Simulation summary

Compound, Symmetry, Functional, Volume per atom [Å³/atom]
ClCuPdSe2, Pnma, r2SCAN+rVV10, 20